Simulation summary

Crystal & Space group & Theory & Mean distance from the Bi site to its 6 nearest neighbours [Å] \\
\hline
Y2ScBiS6 & C2/m & DFT (PBEsol) & 2.766 \\
SnGeBi4Te8 & C2/m & r2SCAN+rVV10 & 3.166 \\
Bi6GeTe3Se2 & C2/m & DFT (PBEsol) & 3.105 \\
monoclinic Sr$_2$BiNbO$_6$ & C2/m, #12 & hybrid DFT (HSE06) & 2.336 \\
monoclinic Bi$_4$Se$_4$TeS & C2/m, #12 & r2SCAN+rVV10 & 2.990 \\
monoclinic Pb$_2$BiNbO$_6$ & C2/m, #12 & DFT (r2SCAN) & 2.362 \\